Computed values

At the level of a mean-field microkinetic model on rev-vdW-DF2 (worse than guessing on published processes), thermal ALD of Co on Co(0001) from Co2(CO)8, then CH3CH2OH (doses: 10 Pa for 2 s then 100 Pa for 10 s, with 5 s purges) (remark: this model missed its lab check; may miss an oxide, with no Hubbard U; the model has no sink for the precursor's carbon, so any that stays limits growth; saturation is unsure, as dense layers rebuild the surface; unlimited, CVD-like growth from an endless supply of gas, with solid C favoured) shows a net Co growth per cycle (100 °C) of 28 atoms/nm², a net Co growth per cycle (300 °C) of 170000 atoms/nm² and a net Co growth per cycle (400 °C) of 160000 atoms/nm².